DFT results

AgVP2O7 (space group P21/c) by r²SCAN+U → mean Bader basin volume (Ag) 19.5 Å³, mean Bader basin volume (V) 7.9 Å³, mean Bader basin volume (P) 2.8 Å³, mean Bader basin volume (O) 14.1 Å³